formula & space group & case & theory & remark & result \\
\hline
Mn2Ga5 & P4/mbm, #127 & Mo_Mn, 1-in-12 replacement & GGA-PBEsol & - & substitution energy 0.1 eV \\
La6P3As2Bi & P-1, #2 & neutral V_As, 36 atoms per supercell & GGA-PBEsol & doubtful: the moment doesn't fit the electron count, so bands are partly filled on this k-mesh & net spin magnetization integrated over the cell 1.222 Bohr magnetons; largest on-site spin moment 0.041 Bohr magnetons \\
Co2Al5 & P63/mmc & Mn substituting for Al (next to 6 Al and 6 Co), 1 in 20 & SOGGA11 & - & mean density of states in a window of roughly ±0.4 eV centred on E_F 0.384 states/eV per atom; spin polarization near E_F 3.19 %; net spin magnetization integrated over the cell 3.45 Bohr magnetons; largest on-site spin moment 2.649 Bohr magnetons \\
(11-20) YNiCuZn surface & R3m, #160 & thickness t = 4.1 Å & HSE & - & E_vac − E_F 3.9 eV \\
(110) BaMgH4 surface & Cmcm, #63 & thickness t = 3.9 Å & GGA-PBEsol & - & electron affinity χ 1.9 eV \\
TiAuZn2 & F-43m, #216 & - & LDA & - & mean density of states in a window of roughly ±0.2 eV centred on E_F 0.513 states/eV per atom; mean magnitude of the group velocity on the Fermi surface 3.926 10⁵ m/s \\
Ag2SiSe3 & Cmc21 & (100) surface, 18.0 Å film & r²SCAN & - & electron affinity χ 4.2 eV \\
(100) HfNb2Sn surface & P21/m, #11 & thickness t = 4.2 Å & HSE12 & - & E_vac − E_F 3.9 eV \\
La5Ti2O12 & C2/m, #12 & neutral V_La (site 2 of 3), vs. pure elements, 38 atoms/cell & GGA-PBEsol & - & defect formation energy 14.2 eV \\
(100) Sc2NiCu6 surface & C2/m, #12 & thickness t = 10.9 Å & GGA-PBEsol & - & E_vac − E_F 4.5 eV \\
TaAu5 & P4/mmm, #123 & neutral V_Au (site 2 of 3), 24 atoms per supercell & HSE & - & mean density of states in a window of roughly ±0.4 eV centred on E_F 0.384 states/eV per atom \\
YCu2Al3 & P6/mmm & Hg substituting for Al, 1 in 18 & GAM & doubtful: it includes the strain energy of another functional's geometry & substitution energy 1.3 eV \\
AlGa2Si3P3 & Cm, #8 & - & GGA-PBEsol & - & ΔE_f -0.3 eV/atom \\
Ta2Fe3Co & P63/mmc, #194 & - & PBEsol+DMFT & - & maximum dynamically screened moment of a d shell in the paramagnetic state 0.773 Bohr magnetons; instantaneous d-shell moment (maximum over sites) 1.976 Bohr magnetons; quasiparticle mass renormalisation 1.762 \\
Ti2Rh3Cu & - & (10-10) film, about 7 Å thick ({211} on the underlying cubic axes), with Ag for the outermost Cu & HSE & - & mean density of states in a window of roughly ±0.2 eV centred on E_F 0.544 states/eV per atom \\
(001) V11Fe surface & Immm, #71 & thickness t = 12.4 Å & HSE & - & E_vac − E_F 5.0 eV \\